Calculated properties

With rSCAN, we obtain for a nitrogen atom occupying a carbon lattice site (4-fold site) in InAl3C3 (P-6m2) (8.33% N substitution) a DOS within ~0.4 eV of EF of 0.187 states/eV per atom.
Calculations on LaFeSi (P4/nmm) with DFT-PBE yield a DOS within ~0.4 eV of EF of 0.824 states/eV per atom.
Calculations on an indium atom occupying a silicon lattice site (next to 1 Nb, 5 Si, 1 Ta and 3 Ti) in TaNbTiSi6 (P2) (1/24 substitution) with DFT (r2SCAN) yield a DOS within ~0.4 eV of EF of 0.270 states/eV per atom.
With DFT-PBEsol, we obtain for neutral boron in an interstitial position in L10 VIr ((001)-oriented, in-plane biaxial strain of +0.75%, supercell size 32 atoms) a DOS within ~0.4 eV of EF of 0.918 states/eV per atom.
Calculations on a boron atom occupying a carbon lattice site (site 5 of 5) in TaSi4C5 (R3m) (20% B substitution) with DFT (r2SCAN) yield a DOS within ~0.4 eV of EF of 0.253 states/eV per atom.
With DFT (r2SCAN), we obtain for a neutral Li interstitial in YSc5N6 (P-3m1) (36-atom cell) a DOS within ~0.4 eV of EF of 0.071 states/eV per atom.
With DFT-PBEsol, we obtain for Hf8AlGe3 (P422) a DOS within ~0.4 eV of EF of 0.535 states/eV per atom.
Calculations on an arsenic atom occupying a silicon lattice site in CaPd2Si2 (I4/mmm) (1/10 substitution) with SCAN yield a DOS within ~0.4 eV of EF of 0.473 states/eV per atom.
Calculations on an iron atom occupying a cobalt lattice site in Ta2Co (I4/mcm) (25% Fe doping, -1% biaxial strain in the (001) plane) with PBE+SOC yield a DOS within ~0.4 eV of EF of 0.971 states/eV per atom.
With DFT-PBE, we obtain for a neutral vacancy on the nitrogen sublattice in TiTaCN (R3m) (calculated in a cell of 28 atoms) a DOS within ~0.4 eV of EF of 0.372 states/eV per atom.
With DFT-PBEsol, we obtain for a neutral vacancy on the copper sublattice in SrCuSb (P63/mmc) (calculated in a cell of 24 atoms) (remark: doubtful: the average over energy may be far from the value at the Fermi level itself, and can even change the other way) a DOS within ~0.4 eV of EF of 0.168 states/eV per atom.
With LAK, we obtain for Sc8Te (P-62m) a DOS within ~0.4 eV of EF of 0.917 states/eV per atom.
With SCAN, we obtain for a neutral vacancy on the cobalt sublattice in CoAl3 (P4/mmm) (calculated in a cell of 32 atoms) a DOS within ~0.4 eV of EF of 0.447 states/eV per atom.
With rev-vdW-DF2, we obtain for In4Sn3Pb (I-42m) a DOS within ~0.4 eV of EF of 0.528 states/eV per atom.
Calculations on a tin atom occupying an aluminum lattice site in RuAl (R-3m) (doped at 1 in 16, biaxially strained by -1.5% in the (111) plane) with DFT-PBEsol yield a DOS within ~0.4 eV of EF of 0.689 states/eV per atom.
With rVV10, we obtain for WHfS2Te2 (P3m1) a DOS within ~0.4 eV of EF of 0.433 states/eV per atom.
Calculations on a neutral native arsenic interstitial in MoAs (P63/mmc) (calculated in a cell of 32 atoms) with DFT-PBEsol yield a DOS within ~0.4 eV of EF of 0.501 states/eV per atom.
Calculations on a zirconium atom occupying a titanium lattice site in TiTaNbC3 (P3m1) (1/4 substitution) with DFT-PBE yield a DOS within ~0.4 eV of EF of 0.332 states/eV per atom.
With DFT-PBE, we obtain for a neutral vacancy on the zirconium sublattice (3-fold site) in Hf2Zr2N3 (R3m) (biaxial ε∥ = -0.8%, (0001) plane in the ordered lattice's basis, cell size 28 atoms) (remark: doubtful) a DOS within ~0.4 eV of EF of 0.417 states/eV per atom.
Calculations on an arsenic atom occupying a silicon lattice site in C40 NbSi2 (16.7% As substitution) with DFT (LDA) yield a DOS within ~0.4 eV of EF of 0.305 states/eV per atom.
Calculations on neutral oxygen in an interstitial position in MoN (P63/mmc) (calculated in a cell of 32 atoms) with DFT-PBE (remark: doubtful: the k-mesh, or the interpolation on it, may be too coarse) yield a DOS within ~0.4 eV of EF of 0.414 states/eV per atom.
Calculations on Zr3C2 (R-3c) with DFT-PBEsol yield a DOS within ~0.4 eV of EF of 0.608 states/eV per atom.
With DFT-PBEsol, we obtain for Ge substituting for As in EuMnCoAs2 (I-4m2) (25% Ge) (remark: doubtful) a DOS within ~0.4 eV of EF of 1.196 states/eV per atom and a spin polarization ratio near the Fermi energy of 49.04 %.
Calculations on a gallium atom occupying an aluminum lattice site (next to 6 Al and 6 V) in TiV3Al2C2 (P3m1) (1/8 substitution) with DFT (LDA) yield a DOS within ~0.4 eV of EF of 0.507 states/eV per atom.
With DFT-PBEsol, we obtain for Co substituting for Ni in NiAs-type NiTe (P63/mmc) (under +0.5% of biaxial strain in the (0001) plane, 1 in 16) a DOS within ~0.4 eV of EF of 0.643 states/eV per atom.
Calculations on spinel NiCr2O4 (Fd-3m) with DFT (r2SCAN) (remark: doubtful: the cell's symmetry or starting geometry may have kept it from a lower structure) yield a DOS within ~0.4 eV of EF of 0.479 states/eV per atom and a spin polarization ratio near the Fermi energy of 100 %.
With MS2, we obtain for WTa (Ama2) a DOS within ~0.4 eV of EF of 0.877 states/eV per atom.
With DFT-PBEsol, we obtain for an indium atom occupying a nickel lattice site in rock salt NiO (1/16 substitution) (remark: not the ground state) a DOS within ~0.4 eV of EF of 0.793 states/eV per atom, a spin polarization ratio near the Fermi energy of -22.87 %, a M_tot per cell of 20.36 Bohr magnetons and a maximum atom-resolved spin moment of 1.445 Bohr magnetons.
With r²SCAN+rVV10+SOC, we obtain for a neutral Al-on-Nb antisite in Nb6AlGa (Pm-3) (32-atom cell) a DOS within ~0.4 eV of EF of 0.965 states/eV per atom.
Calculations on an iodine atom occupying a tellurium lattice site (next to 3 Mo) in TiMoTe4 (P-6m2) (1/16 substitution) with DFT (LDA) yield a DOS within ~0.4 eV of EF of 0.469 states/eV per atom.
With SCAN, we obtain for Ta substituting for Hf (site 1 of 2) in Ca3Hf3Sn2C2 (P-4m2) (16.7% Ta) a DOS within ~0.4 eV of EF of 0.426 states/eV per atom.
With DFT (r2SCAN), we obtain for a lutetium atom occupying an yttrium lattice site in YB6 (Pm-3m) (1/8 substitution) a DOS within ~0.4 eV of EF of 0.116 states/eV per atom.